First-principles data

According to rev-vdW-DF2, the (010) surface of BaAsF (space group C2/m) (6.7 Å film) has an E_vac − E_CBM of 2.35 eV.

According to DFT-PBEsol, the (100) surface of monoclinic AgS2Y (space group P2/m) (13.0 Å film) has an E_vac − E_CBM of 3.33 eV.

At the DFT-PBEsol level, the (010) surface of monoclinic BiCuS3Sr (space group P21/m) (5.9 Å film) shows an E_vac − E_CBM of 3.64 eV.

According to DFT-HSE06, the (110) surface of TiO2-II (space group Pbcn) (3.5 Å film) has an E_vac − E_CBM of 3.79 eV. Experiment gives TiO2 (phase not stated) an electron affinity of 4.8 eV (single crystal, (110) face, derived from measured work function minus bulk Fermi level depth, UPS and conductivity).

According to DFT-HSE06, the (100) surface of tetragonal CdTe5Zn4 (space group I-4) (4.9 Å film) has an E_vac − E_CBM of 3.14 eV.

According to DFT-PBEsol, the (001) surface of monoclinic La2O6SnSr (space group P21/c) (12.0 Å film) has an E_vac − E_CBM of 3.18 eV.

At the DFT-HSE06 level, the (110) surface of La3CuO6 (space group P2/m) (9.5 Å film) shows an E_vac − E_CBM of 3.77 eV.

At the DFT-PBEsol level, the (100) surface of CdHgSSe (space group Pmn21) (4.2 Å film) shows an E_vac − E_CBM of 3.97 eV.

According to DFT-r2SCAN, the (010) surface of monoclinic GaInS2 (space group P21/m) (5.5 Å film) has an E_vac − E_CBM of 3.46 eV.

According to HISS, a two-dimensional (2D) nanosheet of hexagonal Cl2Ni (space group P63mc) (2 layers) has an E_vac − E_CBM of 3.70 eV.

According to TASK, the (001) surface of orthorhombic BrCsI2 (space group Pnma) (9.7 Å film) has an E_vac − E_CBM of 3.72 eV.

At the HSEsol level, a two-dimensional (2D) nanosheet of monoclinic Se4TeV (space group C2/m) (2 layers) (remark: doubtful) shows an E_vac − E_CBM of 5.53 eV.

According to WC, the (010) surface of monoclinic Mg2N3Ta (space group C2/m) (13.9 Å film) has an E_vac − E_CBM of 4.32 eV.

At the DFT-PBEsol level, the (010) surface of orthorhombic Cu2S3Si (space group Fdd2) (16.5 Å film) shows an E_vac − E_CBM of 4.63 eV.

At the DFT-r2SCAN level, the (001) surface of monoclinic LuO4Ta (space group C2/m) (13.4 Å film) shows an E_vac − E_CBM of 3.81 eV.

According to HSEsol, a (001)-cut slab of CaF4Mg (about 8 Å thick (on the ordered crystal's own axes), with H for the outermost F) has an E_vac − E_CBM of 0.73 eV.